Calculated properties

AlN (aluminium nitride) (P63mc, No. 186), periodically ordered alloy containing 1 Fe_Al per 8 Al lattice sites, wurtzite, charge-neutral Al7FeN8 supercell, space group P3m1 | r2SCAN | mean a-axis lattice parameter in terms of the host cell: 3.120 Å | average lattice parameter c referred to the host unit cell: 5.006 Å | μ(Fe): 3.89 μ_B | volume change per Fe atom relative to the pure host: 2.7 Å^3